DFT results

According to DFT-r2SCAN, rhombohedral Ti9PbSi2C6 (space group #160) has a shear strain at maximum shear stress of 4 % and an ideal shear strength on the (001) plane along the a axis of 4.9 GPa.